1. a-SiO<sub>2</sub>/largely crystalline HfO<sub>2</sub> stack with a dipole layer of 50% Ag/50% Tl oxide: r2SCAN with HSE06's opening (remark: a learned potential made the glass) calculated slab energy gap (E<sub>c</sub> − E<sub>v</sub>) 3.441 eV
2. amorphous SiO2/largely crystalline HfO2 with an oxide layer of 50% In and 50% Sn: r2SCAN with HSE06's opening (remark: a learned potential made the glass) calculated slab energy gap (E<sub>c</sub> − E<sub>v</sub>) 3.571 eV
3. amorphous SiO2/largely crystalline HfO2 with an oxide layer of 50% La and 50% Na: r2SCAN with HSE06's opening (remark: a learned potential made the glass) calculated slab energy gap (E<sub>c</sub> − E<sub>v</sub>) 4.765 eV
4. amorphous SiO2/largely crystalline HfO2 with an oxide layer of 75% Pb and 25% Ta: r2SCAN with HSE06's opening (remark: a learned potential made the glass) calculated slab energy gap (E<sub>c</sub> − E<sub>v</sub>) 4.112 eV
5. a-SiO<sub>2</sub>/largely crystalline HfO<sub>2</sub> stack with a dipole layer of 75% Ce/25% Gd oxide: r2SCAN with HSE06's opening (remark: a learned potential made the glass; 4f levels left out) calculated slab energy gap (E<sub>c</sub> − E<sub>v</sub>) 2.660 eV
6. a-SiO<sub>2</sub>/largely crystalline HfO<sub>2</sub> stack with a dipole layer of 50% Ga/50% Po oxide: r2SCAN with HSE06's opening (remark: a learned potential made the glass) calculated slab energy gap (E<sub>c</sub> − E<sub>v</sub>) 4.015 eV
7. a-SiO<sub>2</sub>/largely crystalline HfO<sub>2</sub> stack with a dipole layer of 50% Nb/50% P oxide: r2SCAN with HSE06's opening (remark: a learned potential made the glass) calculated slab energy gap (E<sub>c</sub> − E<sub>v</sub>) 4.009 eV
8. amorphous SiO2/largely crystalline HfO2 with an oxide layer of 75% Sc and 25% Ba: r2SCAN with HSE06's opening (remark: a learned potential made the glass) calculated slab energy gap (E<sub>c</sub> − E<sub>v</sub>) 4.943 eV